Calculated properties

With DD-PBE0 on HSE06 geometries, we obtain for Ca on Al's site next to a vacancy of Al in alpha-Al2O3 (R-3c) (charge -3, spin 1/2, about C1 symmetry, nucleus: Ca with 6 O at 2.07 to 2.35 Å, part of the defect, 2.07 Å from the atom with the most spin) a calcium-43 NQCC of -4.12 MHz and a Voronoi spin population of the atom of 0.016 electrons.